Computed values

Si0.5Ge0.5(100)-(2×1) with one H on each dimer atom, then H replaced by Cl at 0.8 per nm², recoil ejection of Cl from the surface, chlorine at the very top of the slab, attached through 1 Cl–Si bond, recoiling perpendicularly outward, 0 K, 1.22 nm² cell by DFT-r2SCAN -> Cl–Si bond length to the surface before the recoil 2.08 Å, atoms-in-molecules (AIM) charge on the kicked Cl before the impulse -0.76 e